DFT results

crystal	symmetry	case	method	result
zinc-blende InSb	-	wavelength: 270, thickness: 10	DFT-r2SCAN	integrated solar absorptance A_sol of an optically flat surface 59 %; luminous transmittance in daylight (10 nm film) 31 %; hyperbolic bandwidth 0.00 eV; polarization-dependent reflectance difference (270 nm) 0 points
Sr4GeS5	P21/m	-	r²SCAN+rVV10	minimum interband spacing to the next-higher band over near-edge electron states 0.98 eV; minimum VB1–VB2 splitting over states near the VBM 0.97 eV; energy separation between the CBM and the opposite-spin conduction band edge 0.00 eV; magnitude of the exchange splitting of the valence band edge 0.00 eV; average effective mass of the heavier carrier 0.56 m_e